First-principles data

We ran DFT (PBEsol) on a (010)-oriented IrPtGe2 surface in Pmc21, #26 (film thickness 6.3 Å) and found that its work function is 4.84 eV.
When AlIn5P5As in P1 is calculated with PET-OMAD-S (machine-learned potential), the shear modulus (Hill average) is 30.31 GPa, the Young's modulus (Hill average) is 78.66 GPa, the highest zone-centre vibration of the computed cell is 399.1 cm⁻¹, the energy of mixing from In6P5As and Al6P5As in the R3 structure is 3.935 meV/atom, the Poisson's ratio (Hill average) is 0.298 and the Vickers hardness (empirical estimate) is 4.576 GPa.
We ran DFT (PBE) on a (001) film of MoPt2 (about 12 Å thick, with Ni for the outermost Pt) and found that its density of states within about 0.2 eV of the Fermi level is 1.035 states/eV per atom.
We ran DFT (PBEsol) on the (010) surface of TiVO4 in Cmmm (13.0 Å film) and found that its work function is 5.35 eV.
We ran DFT (PBE) on Co substituting for Ni in NiCuAl3 in P3m1 (1 in 6) and found that its lattice constant a is 4.105 Å, its lattice constant c is 4.922 Å, its mean distance from the doped site to its 11 nearest neighbours is 2.555 Å and its change in volume per atom is -0.180 %.
We ran rev-vdW-DF2 on the (0001) surface of hcp La in P63/mmc (8.9 Å film) (remark: doubtful: it includes the strain energy of another functional's geometry) and found that its surface energy is 0.88 J/m².
We ran DFT (PBE) on a (11-20)-oriented Pb4S3Se surface in R-3m, #166 (film thickness 4.3 Å) and found that its electron affinity is 3.09 eV.
We ran DFT (PBE) on Ti7CrCN3 in C2, #5 (remark: doubtful: it includes the strain energy of another functional's geometry) and found that its formation energy is -1.01 eV per atom.